r2SCAN meta-GGA run on Ho2O2(SO4) (C2/c), (310) surface (remark: 4f levels left out) finished: ionization potential = 7.0 eV
PBEsol, Reuss's bound at 300 K run on WRu3 (P63/mmc) finished: Reuss lower bound on the bulk modulus at T = 300 K from GGA-PBEsol = 330.0 GPa